Simulation summary

When Sc$_{5}$GeS$_{5}$ (C2/m) is calculated with DFT-PBEsol, the resistivity at 300 K of a square wire 8 nm wide is 42.4 μΩ cm.
We ran DFT-PBEsol on rock-salt TiC (Fm-3m) and found that its resistivity at 300 K of a square wire 8 nm wide is 35.2 μΩ cm.